Calculated properties

* La6SbTe3S2 in C2/m: PET-OMat-S (machine-learned potential) min. optical phonon freq. at Γ (imag. as negative) 59.37 cm⁻¹
* orthorhombic Au1 Hg2 In1 S4 in #31: MACE-MPA-0 (machine-learned potential) atomic volume 26.7 Å³ per atom
* orthorhombic Au2 In1(100) surface in #36, 6.6 Å slab: DFT-r2SCAN calculated electronic band gap 0.00 eV
* tetragonal Al5 Co2 Ni2 Pt1 in #99, neutral Al vacancy (next to 8 Co), supercell size: 40 atoms: HISS density of states within about 0.4 eV of the Fermi energy 0.204 states/eV per atom